DFT results

crystal, symmetry, functional, result
Rb3SrHg2Cl9, P-3m1, r²SCAN+rVV10, occupation n_4p per Rb atom 6.0; VBM-referenced center of mass of the occupied Rb 4p partial DOS -9.44 eV; occupation n_5d per Hg atom 10; VBM-referenced center of mass of the occupied Hg 5d partial DOS -5.38 eV; occupation n_3p per Cl atom 5.7; VBM-referenced center of mass of the occupied Cl 3p partial DOS -1.59 eV
La6Ru2Au, C2/m, r2SCAN, electronic density of states N(E_F) with SO coupling 0.90 per eV per atom
Y3AuN, "Pm-3m, cubic", r2SCAN, intensity reflection coefficient at 450 nm 46 %; intensity reflection coefficient at 550 nm 45 %; intensity reflection coefficient at 633 nm 36 %; intensity reflection coefficient at 650 nm 35 %
Ca2AgGaF8, "Cmmm, orthorhombic", r2SCAN, band-gap shift per unit pressure -3.2 meV/GPa; calculated V(dE_g/dV) 0.24 eV; calculated dE_g^dir/d ln V -0.07 eV; bulk modulus B 77.1 GPa
LaSc(AsO4)2, P-3m1, r2SCAN, conduction-band density-of-states effective mass 1.8 m_e; effective conduction band density of states (300 K) 5.8e+19 cm^-3; ΔE to next CB 0.40 eV; effective mass of holes 6.0 m_e; valence-band density-of-states effective mass 9.3 m_e; effective density of states in the valence band at 300 K 7.2e+20 cm^-3
C2H10F10N2Np2, C2/c, r²SCAN+rVV10, C46 4.8 GPa
CaLa2Se4, "P2/m, monoclinic", r²SCAN+rVV10, C44 25.1 GPa; C55 29.5 GPa; C66 27.3 GPa; C15 -11.7 GPa; C25 5.0 GPa; C35 -3.7 GPa
RbEuPSe4, P21/m, r²SCAN+rVV10, absolute value of eQV_zz/h at the europium nucleus 160 MHz; Eu NQR frequency ν_NQR (highest line) 45.4 MHz; V_zz(P) 0.57 ×10²¹ V/m²; P quadrupolar asymmetry parameter η_Q 0.52
MgMn3Te4, "P-4m2, tetragonal", r²SCAN+rVV10, average Bader charge of Mg 1.60 e; average Bader charge of Mn 0.97 e; average Bader charge of Te -1.13 e
LaSnTe3, "C2/m, monoclinic", r²SCAN+rVV10, Pugh's ratio B/G 3.57; v_l 2.81 km s⁻¹; transverse speed of sound 1.27 km s⁻¹; mean acoustic wave velocity 1.43 km s⁻¹; characteristic Debye temperature Θ 129 K; minimum lattice contribution to the thermal conductivity 0.27 W/(m K)
SrMgCu2, "Pmmn, orthorhombic", r2SCAN, calculated band gap 0.0 eV
Ba2Pd2Bi, "Immm, orthorhombic", r²SCAN+rVV10, modulus of rigidity 19.5 GPa; tensile modulus 52.1 GPa; Poisson's coefficient ν 0.34; D_calc 8.20 g/cm3; bulk modulus B 52.3 GPa; universal anisotropic index 0.48
MgCrAu6, "P4/mmm, tetragonal", r2SCAN, V/N 17 Å^3/atom
Nb4SnB3, "P6_3/mmc, hexagonal", r2SCAN, plasma energy 3.66 eV; RMS Fermi velocity 5.75 ×10⁵ m/s; figure of merit ρ_0λ 23.9 ×10⁻¹⁶ Ω m²; minimum unscreened plasma frequency 2.82 eV; maximum plasma frequency 4.01 eV; ρλ product along the best axis 20.1 ×10⁻¹⁶ Ω m²
Ba2LaCo2TaO8, "P2/m, monoclinic", r²SCAN+U, m_e*[010] 0.31 m_e; electron effective mass along [100] 0.31 m_e
Mg2NiZn2, "C2/c, monoclinic", r2SCAN, "ħω_p (intraband, unscreened) 5.18 eV; minimum principal-axis bare plasma energy ħω_p,min 4.75 eV; lowest-energy plasmon 12.52 eV; plasmonic figure of merit −ε′/ε″ at 633 nm 0.44; solar absorptance α_s (opaque) 28 %; T_vis of a 10 nm film 18 %"
HgH2P4O12, "P2_1/c, monoclinic", r2SCAN, V_zz(H) 1.96 ×10²¹ V/m²; H quadrupolar asymmetry parameter η_Q 0.08; absolute value of eQV_zz/h at the hydrogen nucleus 0.135 MHz; H NQR frequency ν_NQR (highest line) 0.104 MHz
CaCu2Al5, "Immm, orthorhombic", r2SCAN, plasma energy 5.21 eV; RMS Fermi velocity 8.28 ×10⁵ m/s; figure of merit ρ_0λ 16.2 ×10⁻¹⁶ Ω m²; minimum unscreened plasma frequency 4.58 eV; maximum plasma frequency 6.17 eV; ρλ product along the best axis 12.1 ×10⁻¹⁶ Ω m²
Hf2Zn2Al, "P4/mbm, tetragonal", r2SCAN, occupation n_5d per Hf atom 3.3; band center ε_5d − E_F of occupied Hf states -2.16 eV; occupation n_3d per Zn atom 9.9; band center ε_3d − E_F of occupied Zn states -7.73 eV; occupation n_3p per Al atom 3.0; band center ε_3p − E_F of occupied Al states -3.12 eV
NaClF5, "Cmcm, orthorhombic", r2SCAN, nearest-neighbour bond length d(Cl–F) 1.77 Å; nearest-neighbour bond length d(Na–F) 2.26 Å
nickel(III) sulfide (Ni2S3), "R-3, rhombohedral", r2SCAN, average volume of nickel atoms by Bader partitioning 9.5 Å3; average volume of sulfur atoms by Bader partitioning 19.8 Å3
Y3PuS6, P21/m, r2SCAN, V/N 24 Å^3/atom
infinite-layer LaNiO2, -, r²SCAN+U, lightness (L*) 50; colour parameter a* 1; CIELAB b* -7; C* (CIELAB color) 7
Au7In3, "P-3c1, trigonal", r2SCAN, occupation n_5d per Au atom 9.7; band center ε_5d − E_F of occupied Au states -4.86 eV; occupation n_5s per In atom 1.4; band center ε_5s − E_F of occupied In states -6.04 eV; occupation n_5p per In atom 2.3; band center ε_5p − E_F of occupied In states -4.11 eV